First-principles data

1. triclinic MnBiAsO5 (P-1): GW (G₀W₀@r²SCAN) theoretical largest energy gap near the Fermi level 3.809 eV, theoretical HOMO-LUMO gap 3.809 eV
2. tetragonal Ba3SiO5 (tribarium silicate) (I4/mcm), Ru substitutional on Si, 1 in 4: r²SCAN+D3(BJ)-ATM (remark: doubtful) theoretical largest energy gap near the Fermi level 0.977 eV